DFT results

Within transition-state theory on HSE06-D3(BJ)//r2SCAN+rVV10 with a CCSD(T) cluster correction, the reaction N-H* + BCl3 → N-BCl2* + HCl (first ligand exchange) on Si(100)-(2×1) fully terminated by H–Si–Si–NH2 dimers, all oriented the same way along the row (1.18 nm² cell) (remark: r2SCAN+rVV10 missed its lab check on barriers; the products lie above the transition state) is found to have a log10 of the first-order rate constant in s⁻¹ for barrier crossing from the adsorbed state at 100 °C of 7.4, a log10 of the first-order rate constant in s⁻¹ for barrier crossing from the adsorbed state at 200 °C of 8.4, a log10 of the first-order rate constant in s⁻¹ for barrier crossing from the adsorbed state at 300 °C of 9.1 and a log10 of the first-order rate constant in s⁻¹ for barrier crossing from the adsorbed state at 400 °C of 9.6.
The reaction O-H* + (O)2ZrCl2* → (O)3ZrCl* + HCl (later ligand exchange; following O-H* + ZrCl4 → O-ZrCl3* + HCl and then O-H* + O-ZrCl3* → (O)2ZrCl2* + HCl; the grafted Zr is bonded to two O and one OH of the surface) on amorphous SiO2 with 4.1 OH per nm² (1.45 nm² cell) was studied in transition-state theory on ωB97M-V//r2SCAN+rVV10 with a CCSD(T) cluster correction (remark: r2SCAN+rVV10 missed its lab check on barriers; one patch of a glass that a learned potential made; the products lie above the transition state), where its log10(k/s⁻¹) at 100 °C equals 2.4, its log10(k/s⁻¹) at 200 °C equals 4.7, its log10(k/s⁻¹) at 300 °C equals 6.2 and its log10(k/s⁻¹) at 400 °C equals 7.3.
Within transition-state theory on HSE06-D3(BJ)//r2SCAN+rVV10, the reaction N-H* + WF6 → N-WF5* + HF (first ligand exchange) on NH2/NH-terminated β-Si3N4(0001) (6.0 NH2 nm⁻², 6.0 NH nm⁻²) (1.50 nm² cell) (remark: r2SCAN+rVV10 missed its lab check on barriers; other bonds change too) is found to have a log₁₀ of the first-order rate constant for reaction from the adsorbed state, in s⁻¹, at 400 °C of 6.0.
Within transition-state theory on HSE06-D3(BJ)//r2SCAN+rVV10, the reaction PH* → P* + H* (decomposition of an adsorbed fragment; the group's H moves to a surface Ge atom that is bonded to its site) bridging neighbouring atoms of two dimers in one row (Si and Si) on otherwise clean Si0.5Ge0.5(001)-2×1, strained to the lattice of Si (−2.0%) (2.36 nm² cell) (remark: r2SCAN+rVV10 missed its lab check on barriers; one random arrangement of the alloy; the reference surface relaxed to a lower form) is found to have a log10(k/s⁻¹) at 400 °C of 3.2, a log10(k/s⁻¹) at 600 °C of 5.4, a log10(k/s⁻¹) at 800 °C of 6.8 and a log10(k/s⁻¹) at 1000 °C of 7.8.
Within transition-state theory on HSE06-D3(BJ)//r2SCAN+rVV10 with a ωB97M-V cluster correction, the reaction SiH3* + H* → SiH2* + H2(g) (elimination from an adsorbed fragment; the group's H leaves with the other site's H) at neighbouring atoms of two dimers in one row (Ge-SiH3 and Ge-H) on otherwise H-terminated Ge(001)-(2×1) (2.56 nm² cell) (remark: not checked against measurements; may be too high, as the path was followed without spin) is found to have a log10(k/s⁻¹) at 300 °C of -9.2, a log10(k/s⁻¹) at 400 °C of -5.8 and a log10(k/s⁻¹) at 500 °C of -3.3.
Within transition-state theory on HSE06-D3(BJ)//r2SCAN+rVV10, the reaction Mg (adatom) + Ga (top layer) → Mg (top layer) + Ga (adatom) (an adatom's exchange into the top layer) on clean (110) surface of GaAs (1.35 nm² cell) (remark: not checked against measurements) is found to have a log10(k/s⁻¹) at 400 °C of 4.8, a log10(k/s⁻¹) at 550 °C of 6.4 and a log10(k/s⁻¹) at 700 °C of 7.4.
The reaction Mg(C5H5)2(g) → MgC5H5* + C5H5* (dissociative adsorption; MgC5H5 goes to the N atom and C5H5 to the Ga atom) at two top atoms that surface each other across a trough (bare Ga and bare N) on clean (10-10) surface of GaN (1.32 nm² cell) was studied in transition-state theory on rev-vdW-DF2//r2SCAN+rVV10 (remark: r2SCAN+rVV10 missed its lab check on barriers; a higher saddle may lie on the way; a lower path may exist; crowded by its periodic images; the saddle covers only a later part of the step), where its log10 of the rate constant in s⁻¹ from the start of the path at 700 °C equals 10.9, its log10 of the rate constant in s⁻¹ from the start of the path at 900 °C equals 11.3 and its log10 of the rate constant in s⁻¹ from the start of the path at 1100 °C equals 11.5.
The reaction MoCl5 → MoCl4* + Cl* (dissociative adsorption) on bare TiN(100) (1.16 nm² cell) was studied in transition-state theory on r2SCAN+rVV10 (remark: this method missed its lab check on barriers; its electronic state is in doubt), where its log₁₀ of the first-order rate constant for reaction from the adsorbed state, in s⁻¹, at 100 °C equals 0.1, its log₁₀ of the first-order rate constant for reaction from the adsorbed state, in s⁻¹, at 200 °C equals 2.8, its log₁₀ of the first-order rate constant for reaction from the adsorbed state, in s⁻¹, at 300 °C equals 4.6 and its log₁₀ of the first-order rate constant for reaction from the adsorbed state, in s⁻¹, at 400 °C equals 5.8.
The reaction SiCl2(g) + H* → SiHCl2* (insertion in a surface bond) at a surface Si atom on Si(001)-(2×1)-H surface, one C atom located just below the surface reaction site (2.36 nm² cell) was studied in transition-state theory on ωB97M-V//r2SCAN+rVV10 (remark: not checked against measurements), where its log₁₀ of the first-order rate constant for reaction from the adsorbed state, in s⁻¹, at 800 °C equals 9.6 and its log₁₀ of the first-order rate constant for reaction from the adsorbed state, in s⁻¹, at 1000 °C equals 10.0.
The ligand transfer O* + BF3 → O-BF2* + F*, which hands F to a top Hf atom (originally bonded to 6 O) on uncovered monoclinic HfO2 (-111) (1.31 nm² cell) was studied in transition-state theory on r2SCAN+rVV10 (remark: not checked against measurements; a higher saddle may lie on the way; the saddle covers only a later part of the step), where its log10 of the first-order rate constant in s⁻¹ for reaction of the adsorbed reactant at 150 °C equals 8.3, its log10 of the first-order rate constant in s⁻¹ for reaction of the adsorbed reactant at 250 °C equals 9.3 and its log10 of the first-order rate constant in s⁻¹ for reaction of the adsorbed reactant at 350 °C equals 10.0.
The reaction HfCl4 → HfCl3* + Cl* (dissociative adsorption) on bare (0001) surface of α-Al2O3 (1.37 nm² cell) was studied in transition-state theory on rev-vdW-DF2//r2SCAN+rVV10 (remark: r2SCAN+rVV10 missed its lab check on barriers), where its log₁₀ of the first-order rate constant for reaction from the adsorbed state, in s⁻¹, at 100 °C equals 8.9, its log₁₀ of the first-order rate constant for reaction from the adsorbed state, in s⁻¹, at 200 °C equals 9.7, its log₁₀ of the first-order rate constant for reaction from the adsorbed state, in s⁻¹, at 300 °C equals 10.3 and its log₁₀ of the first-order rate constant for reaction from the adsorbed state, in s⁻¹, at 400 °C equals 10.7.
The reaction N-H* + N-AlEt2* → (N)2AlEt* + C2H6 (later ligand exchange; following N-H* + AlEt3 → N-AlEt2* + C2H6; the grafted Al is bonded to one N and one NH2 of the surface) on AlN(10-10) passivated with NH2 on Al and H on N, one on each top-layer atom (0.93 nm² cell) was studied in transition-state theory on rev-vdW-DF2//r2SCAN+rVV10 (remark: r2SCAN+rVV10 missed its lab check on barriers; a higher saddle may lie on the way; a lower path may exist), where its log10(k/s⁻¹) at 100 °C equals -3.2, its log10(k/s⁻¹) at 200 °C equals 0.1, its log10(k/s⁻¹) at 300 °C equals 2.3 and its log10(k/s⁻¹) at 400 °C equals 3.9.
Within transition-state theory on r2SCAN+rVV10, the reaction H* + H* → H2(g) (recombinative desorption) at neighbouring atoms of two dimers in one row (Si-H and Si-H) on otherwise clean Si(001)-2×1 in which one Sn atom replaces the first atom's dimer partner (2.36 nm² cell) (remark: this method missed its lab check on barriers) is found to have a log10(k/s⁻¹) at 400 °C of -1.6, a log10(k/s⁻¹) at 600 °C of 1.8, a log10(k/s⁻¹) at 800 °C of 4.0 and a log10(k/s⁻¹) at 1000 °C of 5.4.